Computed values

wurtzite GaN in P63mc, Cd on Ga's site next to Zn on Ga's site, net spin 1 μB at charge -1 and 0 μB at charge -2, in a metastable form at charge -2 by HISS + one-dimensional multiphonon theory with HSE06 coupling (remark: the pair isn't bound at some charges; from an extrapolated curve; other routes probably dominate; such values missed their lab check badly, and real capture can be far faster) => direct multiphonon capture cross-section at 300 K (hole capture at charge -2) 7.6e-18 cm²
diamond cubic Si, copper-tin pair (Cu_i–Sn_Si), net spin 0 μB at charge +1 and 1 μB at charge 0 by DD-r2SCAN + one-dimensional multiphonon theory with HSE06 coupling (remark: from an extrapolated curve; other routes probably dominate; such values missed their lab check badly, and real capture can be far faster) => direct multiphonon capture cross-section at 300 K (electron capture at charge +1) 9.6e-17 cm²
c-In2O3, substitutional arsenic on the oxygen site (AsO), net spin 1 μB at charge +2 and 0 μB at charge +1 by r2SCAN + one-dimensional multiphonon theory with HSE06 coupling (remark: it has rearranged away from the named sites; one charge is never the lowest (negative U); from an extrapolated curve; other routes probably dominate; such values missed their lab check badly, and real capture can be far faster) => direct multiphonon capture cross-section at 300 K (electron capture at charge +2) 9.3e-15 cm²
baddeleyite (ZrO2), substitutional lead on the zirconium site (PbZr), net spin 0 μB at charge 0 and 1 μB at charge -1 by DD-r2SCAN + one-dimensional multiphonon theory with HSE06 coupling (remark: one charge is never the lowest (negative U); from an extrapolated curve; such values missed their lab check badly, and real capture can be far faster) => direct multiphonon capture cross-section at 300 K (electron capture at charge 0) 2.5e-17 cm²
beta-Ga2O3 in C2/m, hydrogen-calcium pair (H_i–Ca_Ga), on the Ga site with 6 O neighbours at a mean 2.00 Å, net spin 1 μB at charge +1 and 0 μB at charge 0 by HISS + one-dimensional multiphonon theory with HSE06 coupling (remark: the host also self-traps holes; near or past the s-wave limit, so it only shows fast capture; such values missed their lab check badly, and real capture can be far faster) => direct multiphonon capture cross-section at 300 K (hole capture at charge 0) 3.4e-14 cm²
anatase TiO2, substitutional nitrogen on the oxygen site (NO), net spin 0 μB at charge +5 and 1 μB at charge +4 by HISS + one-dimensional multiphonon theory with HSE06 coupling (remark: it has rearranged away from the named sites; one charge is never the lowest (negative U); an unsure charge correction; from an extrapolated curve; other routes probably dominate; such values missed their lab check badly, and real capture can be far faster) => direct multiphonon capture cross-section at 300 K (electron capture at charge +5) 1.1e-14 cm²
HfZrO4 in Pc, substitutional gold on the hafnium site (AuHf), net spin 0 μB at charge +1 and 1 μB at charge 0 by HSE06 + one-dimensional multiphonon theory (remark: the host also self-traps holes; near or past the s-wave limit, so it only shows fast capture; such values missed their lab check badly, and real capture can be far faster) => direct multiphonon capture cross-section at 300 K (hole capture at charge 0) 4.5e-14 cm², direct multiphonon capture cross-section at 150 K (hole capture at charge 0) 7.2e-14 cm², direct multiphonon capture cross-section at 450 K (hole capture at charge 0) 3.2e-14 cm², direct multiphonon capture coefficient at 300 K (hole capture at charge 0) 3.3e-07 cm³/s, activation energy of the capture cross-section near 300 K (hole capture at charge 0) -0.02 eV
InGaZnO4 in P2/m, oxygen-aluminum pair (O_i–Al_Ga), with its cations ordered, net spin 1 μB at charge +1 and 0 μB at charge 0 by DD-r2SCAN + one-dimensional multiphonon theory with HSE06 coupling (remark: from an extrapolated curve; such values missed their lab check badly, and real capture can be far faster) => direct multiphonon capture cross-section at 300 K (hole capture at charge 0) 1.1e-15 cm²
hexagonal La2O3 in P-3m1, N on O's site, net spin 0 μB at charge +1 and 1 μB at charge 0, in a metastable form at charge 0 by r2SCAN + one-dimensional multiphonon theory with HSE06 coupling (remark: one charge is never the lowest (negative U); from an extrapolated curve; such values missed their lab check badly, and real capture can be far faster) => direct multiphonon capture cross-section at 300 K (electron capture at charge +1) 9.5e-15 cm²
zinc-blende GaAs in F-43m, substitutional iridium on the gallium site (IrGa), net spin 2 μB at charge 0 and 3 μB at charge -1 by HSE06 + one-dimensional multiphonon theory (remark: the spin is unsure; other routes probably dominate; such values missed their lab check badly, and real capture can be far faster) => direct multiphonon capture cross-section at 300 K (electron capture at charge 0) 5.9e-19 cm², direct multiphonon capture cross-section at 150 K (electron capture at charge 0) 1.3e-20 cm², direct multiphonon capture cross-section at 450 K (electron capture at charge 0) 4e-18 cm², direct multiphonon capture coefficient at 300 K (electron capture at charge 0) 2.8e-11 cm³/s, activation energy of the capture cross-section near 300 K (electron capture at charge 0) 0.14 eV
α-quartz SiO2 in P3221, C on Si's site next to F on O's site, net spin 0 μB at charge +1 and 1 μB at charge 0, in a metastable form at charge 0 by r2SCAN + one-dimensional multiphonon theory with HSE06 coupling (remark: the carrier changes its orbital on the way; such values missed their lab check badly, and real capture can be far faster) => direct multiphonon capture cross-section at 300 K (hole capture at charge 0) 7.4e-20 cm²
wurtzite ZnO in P63mc, F on O's site next to a vacancy of Zn, net spin 2 μB at charge +1 and 1 μB at charge 0 by DD-r2SCAN + one-dimensional multiphonon theory with HSE06 coupling (remark: the carrier changes its orbital on the way; from an extrapolated curve; other routes probably dominate; such values missed their lab check badly, and real capture can be far faster) => direct multiphonon capture cross-section at 300 K (electron capture at charge +1) 2.1e-21 cm²
beta-Si3N4, phosphorus-germanium pair (PSi–GeSi), net spin 1 μB at charge 0 and 0 μB at charge -1, in a metastable form at charge 0 by DD-r2SCAN + one-dimensional multiphonon theory with HSE06 coupling (remark: one charge is never the lowest (negative U); it has rearranged away from the named sites; one vibration describes it poorly; near or past the s-wave limit, so it only shows fast capture; such values missed their lab check badly, and real capture can be far faster) => direct multiphonon capture cross-section at 300 K (electron capture at charge 0) 1.7e-13 cm²
m-HfO2, vacancy-tungsten pair (VHf–WHf), net spin 1 μB at charge +1 and 0 μB at charge 0, in a metastable form at charge 0 by HSE06 + one-dimensional multiphonon theory (remark: one charge is never the lowest (negative U); the host also self-traps holes; from an extrapolated curve; near or past the s-wave limit, so it only shows fast capture; depends on where the coupling is taken; such values missed their lab check badly, and real capture can be far faster) => direct multiphonon capture cross-section at 300 K (hole capture at charge 0) 2.4e-14 cm², direct multiphonon capture cross-section at 150 K (hole capture at charge 0) 2.9e-14 cm², direct multiphonon capture cross-section at 450 K (hole capture at charge 0) 2.2e-14 cm², direct multiphonon capture coefficient at 300 K (hole capture at charge 0) 1.6e-07 cm³/s, activation energy of the capture cross-section near 300 K (hole capture at charge 0) -0.01 eV
ZrSiO4 in I41/amd, silicon vacancy (VSi), net spin 1 μB at charge -3 and 0 μB at charge -4 by HISS + one-dimensional multiphonon theory with HSE06 coupling (remark: one charge is never the lowest (negative U); from an extrapolated curve; other routes probably dominate; such values missed their lab check badly, and real capture can be far faster) => direct multiphonon capture cross-section at 300 K (hole capture at charge -4) 4.5e-20 cm²
diamond (C), chlorine substitutional (ClC), net spin 2 μB at charge -1 and 1 μB at charge -2 by HISS + one-dimensional multiphonon theory with HSE06 coupling (remark: such values missed their lab check badly, and real capture can be far faster) => direct multiphonon capture cross-section at 300 K (electron capture at charge -1) 8.4e-19 cm²
rutile GeO2, substitutional gallium on the germanium site (GaGe), net spin 1 μB at charge 0 and 0 μB at charge -1 by HISS + one-dimensional multiphonon theory with HSE06 coupling (remark: from an extrapolated curve; near or past the s-wave limit, so it only shows fast capture; such values missed their lab check badly, and real capture can be far faster) => direct multiphonon capture cross-section at 300 K (hole capture at charge -1) 3.7e-13 cm²
tetragonal SrTiO3 in I4/mcm, substitutional copper on the titanium site (CuTi), net spin 1 μB at charge +2 and 0 μB at charge +1 by HSE06 + one-dimensional multiphonon theory (remark: a lower electronic state was found; depends on the cell's size; may include a distortion of the host itself; from an extrapolated curve; other routes probably dominate; such values missed their lab check badly, and real capture can be far faster) => direct multiphonon capture cross-section at 300 K (electron capture at charge +2) 2.9e-18 cm², direct multiphonon capture cross-section at 150 K (electron capture at charge +2) 7.1e-19 cm², direct multiphonon capture cross-section at 450 K (electron capture at charge +2) 9.7e-18 cm², direct multiphonon capture coefficient at 300 K (electron capture at charge +2) 3.3e-11 cm³/s, activation energy of the capture cross-section near 300 K (electron capture at charge +2) 0.07 eV